Calculated properties

* GaAs (F-43m), Ga-site Zn at a perfect (undissociated) screw dislocation, Burgers vector 1/2⟨110⟩, line along ⟨110⟩, core structure: glide set, reconstructed with a double period, one defect per 16.0 Å of line: dielectric-dependent r²SCAN hybrid on r²SCAN geometries (remark: the same calculation in r2SCAN missed its lab check in Si) defect–dislocation binding energy for q = -1, positive for attraction 0.24 eV
* Si (Fd-3m), interstitial Mg at the perfect 60° dislocation, Burgers vector 1/2⟨110⟩, line along ⟨110⟩, glide plane (111), core structure: glide set, with a 5/7 ring and its core atoms paired along the line, one defect per 15.4 Å of line: HSE06 on r²SCAN geometries (remark: the same calculation in r2SCAN missed its lab check) binding energy to the dislocation (positive = attractive) for a mid-gap Fermi level, charge state 0 at the core and +2 in the bulk 1.34 eV, defect–dislocation binding energy for q = +2, positive for attraction 1.03 eV, defect–dislocation binding energy for q = +1, positive for attraction 1.57 eV
* SiC (P63mc), substitutional S on the C site at the Si core of the basal 90° Shockley partial dislocation, 4H polytype, Burgers vector 1/3⟨1-100⟩, line along ⟨11-20⟩, glide plane (0001), core structure: glide set, with the single-period reconstruction, one defect per 12.3 Å of line: r²SCAN (remark: this method missed its lab check in Si) defect–dislocation interaction energy, attraction counted as positive, Fermi energy 0.51 eV above the valence band edge 1.31 eV, defect–dislocation interaction energy, attraction counted as positive, Fermi energy 2.07 eV above the valence band edge 2.47 eV